DFT results

- the reaction Ru(EtCp)(dmpd)* → Ru(CH3C(CH)CHC(CH2)CH3)(EtCp)* + H* on Ru(10-15) precovered with 5.9 NH per nm², 1.69 nm² cell, dmpd: 2,4-dimethylpentadienyl: harmonic transition-state theory on rev-vdW-DF2 (remark: this method missed its lab check on clean surfaces' barriers; the layer rearranges into a higher form than its reference, and a lower one may exist; the search may have missed a lower arrangement of the layer; may be too fast, as any rise to the separated fragments isn't counted) log10 of the forward rate coefficient in s⁻¹ at 200 °C 12.1, log10 of the forward rate coefficient in s⁻¹ at 300 °C 12.3, log10 of the forward rate coefficient in s⁻¹ at 400 °C 12.5, log10(reaction probability per collision from the gas) at 300 °C, site blocking by the layer ignored 0.0
- dissociation of the IrO(1,3-cyclohexadiene) adsorbate into Ir(1,3-cyclohexadiene)* and O* on Ir(100), chd: 1,3-cyclohexadiene: harmonic transition-state theory on RPBE//rev-vdW-DF2 log10 of the forward rate coefficient in s⁻¹ at 200 °C 6.2, log10 of the forward rate coefficient in s⁻¹ at 300 °C 7.4, log10 of the forward rate coefficient in s⁻¹ at 400 °C 8.2, log₁₀(k_−1/s⁻¹), reverse step, per site with θ = 1 for each reacting adsorbate, T = 300 °C 0.8
- the reaction HCOOH* → COOH* + H* on Rh(111) precovered with 1.3 hfac per nm², 1.57 nm² cell, hfac: hexafluoroacetylacetonate: harmonic transition-state theory on r²SCAN+rVV10//rev-vdW-DF2 (remark: the same calculation in rev-vdW-DF2 missed its lab check on clean surfaces' barriers; the slab's lower magnetic state isn't used) log10 of the forward rate coefficient in s⁻¹ at 200 °C 8.5, log10 of the forward rate coefficient in s⁻¹ at 300 °C 9.2, log10 of the forward rate coefficient in s⁻¹ at 400 °C 9.7, log₁₀(k_−1/s⁻¹), reverse step, per site with θ = 1 for each reacting adsorbate, T = 300 °C 2.4
- surface reaction CH₃OH(ads) + Cl(ads) → CH₃O(ads) + HCl(ads) on Mo(110) bearing 5.3 preadsorbed Cl per nm², lateral cell area: 1.12 nm²: harmonic transition-state theory on r²SCAN+rVV10//rev-vdW-DF2 (remark: the same calculation in rev-vdW-DF2 missed its lab check on clean surfaces' barriers; the layer rearranges into a higher form than its reference, and a lower one may exist) log10 of the forward rate coefficient in s⁻¹ per surface site at 200 °C, for unit coverages of the reactants 4.1, log10 of the forward rate coefficient in s⁻¹ per surface site at 300 °C, for unit coverages of the reactants 5.7, log10 of the forward rate coefficient in s⁻¹ per surface site at 400 °C, for unit coverages of the reactants 6.9
- surface dissociation step CH₃NCH* + * → CH₃NC* + H* on Al/Ru-terminated RuAl(110): harmonic transition-state theory on RPBE//rev-vdW-DF2 log10 of the forward rate coefficient in s⁻¹ at 200 °C 10.8, log10 of the forward rate coefficient in s⁻¹ at 300 °C 11.5, log10 of the forward rate coefficient in s⁻¹ at 400 °C 12.0, log₁₀(k_−1/s⁻¹), reverse step, per site with θ = 1 for each reacting adsorbate, T = 300 °C 7.0
- the reaction Si2H6* → SiH3SiH2* + H* on Si-terminated tetragonal MoSi2(112) precovered with 6.5 Br per nm², 1.24 nm² cell: harmonic transition-state theory on rev-vdW-DF2 (remark: this method missed its lab check on clean surfaces' barriers; the surface itself rearranges; the layer has a lower arrangement that the search missed) log10 of the forward rate coefficient in s⁻¹ at 200 °C 2.0, log10 of the forward rate coefficient in s⁻¹ at 300 °C 3.6, log10 of the forward rate coefficient in s⁻¹ at 400 °C 4.7
- cleavage of CC(O)CC(CF₂)O* into CCCC(CF₂)O* and O* on Al/Cu-terminated η2-CuAl(001) (setting with b shortest and a longest): harmonic transition-state theory on r²SCAN+rVV10//rev-vdW-DF2 (remark: the same calculation in rev-vdW-DF2 missed its lab check on barriers; the surface itself rearranges) log10 of the forward rate coefficient in s⁻¹ at 200 °C 0.4, log10 of the forward rate coefficient in s⁻¹ at 300 °C 2.7, log10 of the forward rate coefficient in s⁻¹ at 400 °C 4.3, log₁₀(k_−1/s⁻¹), reverse step, per site with θ = 1 for each reacting adsorbate, T = 300 °C -5.4